Calculations on LaInGe [Cmcm] with DFT (r2SCAN) yield an absorption cross section per unit volume of a small sphere in water from 400 to 700 nm of 13 μm²/μm³ and an absorption cross section per unit volume of a small sphere in water from 700 to 1350 nm of 4.0 μm²/μm³. Calculations on TiIrO4 [Pc] with DFT (r2SCAN) yield an E_f of -2.07 eV atom⁻¹. With r²SCAN+rVV10, we obtain for Pb₅Sn₃Br₁₆ [Cm] a calculated direct gap E_g^dir of 2.80 eV and a calculated SOC-corrected band gap of 2.23 eV. With DFT (r2SCAN), we obtain for Ca₃Pd₃Ga₈ [Immm] an E_f of -0.66 eV atom⁻¹. Calculations on KHg2PdF8 [P-1] with DFT (r2SCAN) yield a F 2p electron count per atom (filled states) of 5.6 and an occupied F 2p band center relative to the valence band maximum of -3.22 eV. With r²SCAN+U+rVV10, we obtain for Rb₂WBr₄Cl₂ [C2/m] a magnetic moment per atom of 0.00 Bohr magnetons per atom. Calculations on Tl₃Mn₂USe₆ [C2/m] with r²SCAN+rVV10 yield a magnetic moment per atom of 0.92 Bohr magnetons per atom. Calculations on RbZnInCl6 [P-31c] with r²SCAN+rVV10 yield an average Bader volume of Rb of 28.5 Å³, an average Bader volume of Zn of 10.3 Å³, an average Bader volume of In of 13.5 Å³ and an average Bader volume of Cl of 31.3 Å³.